Calculated properties

α-quartz SiO2, boron–boron defect pair (B_Si–B_Si), charge -1, C1 symmetry, local vibrational mode: the 2nd highest of 3, shared by the defect's B and B, in a phonon gap; r2SCAN (remark: may lie within the host's longitudinal optical band); share of the mode's kinetic energy (on the defect's B with the longer distance to its nearest O) 0.38; share of the mode's kinetic energy (on the defect's B with the shorter distance to its nearest O) 0.15; share of the mode's kinetic energy (on a nearby Si, the higher in share of 2 such) 0.11; share of the mode's kinetic energy (on a nearby Si, the lower in share of 2 such) 0.06; share of the mode's kinetic energy (on an O 1.44 Å from the defect's B) 0.05; share of the mode's kinetic energy (on an O 1.45 Å from the defect's B) 0.03
substitutional N at the O site in amorphous InGaZnO4 quenched at 270 K/ps, O site with Ga–O = 1.88 Å, In–O = 2.08, 2.36 Å and Zn–O = 2.28 Å before defect formation; HSE06 (relaxed in HSE06) (remark: a learned potential made the glass; not checked against measurements, and a related check on crystals missed; one site in one model; includes a lasting rearrangement of the glass); transition level below conduction band (+1/0) 1.23 eV; transition level above valence band (+1/-1) 1.45 eV; transition level above valence band (+1/0) 1.42 eV